The (001) face of Cu3AlGeS5 in P1, triclinic was studied in r²SCAN, where its surface energy equals 0.53 J/m².

Be5O5H in Cm, monoclinic was studied in r²SCAN, where its bulk modulus equals 186 GPa.